Formula & Case & Method & Remark & Defect diffusivity at 100 °C in charge state +1, as log10(D in cm²/s) & Defect diffusivity at 200 °C in charge state +1, as log10(D in cm²/s) & Defect diffusivity at 300 °C in charge state +1, as log10(D in cm²/s) & Defect diffusivity at 400 °C in charge state +1, as log10(D in cm²/s) \\
\hline
H_i in amorphous InGaZnO4 with a low mass density of 5.53 g/cm³ & sample #2, 168 atoms & r2SCAN + transition-state theory & a learned potential made the glass; the activation energy is too high, to judge by measurements & -19.1 & -15.5 & -13.1 & -11.5 \\